Computed values

Task: estimate the LAK on r2SCAN geometries result for an In atom (neighbours O at 2.07, 2.15, 2.22, 2.22, 2.24 and 2.25 Å; nearest metal Zn at 2.99 Å; 6.53 Å from the defect) at interstitial H (charge 0; as a hydroxyl; nearest metals Ga at 2.4 Å, Zn at 2.6 Å, In at 2.7 Å, Ga at 3.2 Å and Zn at 3.2 Å) in low-density amorphous InGaZnO₄ (4.75 g/cm³) (remark: not checked against measurements; a learned potential made the glass; it may ionize in a larger cell; the isotropic part lacks core polarization).
Answer: isotropic ¹¹⁵In HFCC 90.0 MHz, weakest principal hyperfine coupling to the indium-115 nucleus 89.0 MHz, principal hyperfine parameter A_ii of ¹¹⁵In (second largest in magnitude) 89.0 MHz and largest-magnitude principal value of the ¹¹⁵In hyperfine tensor 91.0 MHz